Computed values

Compound, Symmetry, System, Method, Remark, Average electron effective mass [m_e], expt.
RbNa2TcO4, I-4, -, rMS-RPBEl, -, 2.91, -
K2HgSiTe4, P4/nbm, "P-42m configuration, 100% heteroatomic pairs", DFT (PBEsol), doubtful, 0.18, -
ScBr2I, C2/m, -, rev-vdW-DF2, -, 1.17, -
SO3, P21/c, -, rev-vdW-DF2, -, 0.82, -
Li2UO4, I4/mmm, -, rVV10+U, -, 2.18, -
MgZn6S6Se, R3m, pressure: 1 GPa, SG4, -, 0.16, -
Cd4AsSe2I, Ama2, -, DFT (r2SCAN), -, 0.08, -
Cu2GeSn3O6, Cm, -, AM05+U, -, 0.27, -
Ge2H2Cl4, P21/c, -, r²SCAN+D3(BJ), doubtful, 2.15, -
coesite (SiO2), C2/c, "+1.6% biaxial strain in the (010) plane, other dimensions held", DFT (PBEsol), -, 0.47, "SiO2 (amorphous): electron mass 0.5 m_e (film, tunnelling effective mass, thermally grown thin oxide, Fowler-Nordheim tunnelling)"
RbF5, I41/amd, constrained to the KF5 lattice, DFT (r2SCAN), -, 0.42, -
Be2Zn2STe3, Pmm2, pressure: 2 GPa, DFT (r2SCAN), -, 0.38, -
Ag2PuCl6, C2/m, -, v2-sregTM, doubtful, 5.96, -
Mg2SnGeO4, Cm, -, DFT (r2SCAN), -, 2.06, -
C4H8N2O2Se, P-1, +3% uniaxial strain along [010], r²SCAN+rVV10, doubtful, 3.85, -
C22F14, P21/c, "(010) biaxial strain, ε = -3%", r²SCAN+D3(BJ), -, 2.23, -